Computed values

binary-encounter-Bethe (BEB) theory on G0W0 levels//ωB97X-D3(BJ) predicts that gaseous V(NtBu)Cl3 (name: (tert-butylimido)trichlorovanadium) (remark: not checked against measurements) has a σ_ion (total, electron impact, 12 eV) of 0.397 Å², a σ_ion (total, electron impact, 15 eV) of 3.33 Å², a σ_ion (total, electron impact, 20 eV) of 9.55 Å², a σ_ion (total, electron impact, 30 eV) of 18.2 Å², a σ_ion (total, electron impact, 50 eV) of 25.2 Å² and a σ_ion (total, electron impact, 70 eV) of 26.7 Å².

HSE06 ΔSCF on r2SCAN+rVV10 geometries predicts that a C atom (in C2H5O; bonded to 3 H and C) of reacted EtOH (split into C2H5O (on Y) and H (on O)) on (111) facet of Y2O3 in the bixbyite structure, hydroxylated to 3.1 bridging OH per nm² (at a coverage of 0.52/nm²) (remark: not checked against measurements; other products may be lower) has a C 1s XPS binding-energy shift relative to C bonded to 3 H and C in ethanol vapor of -1.68 eV.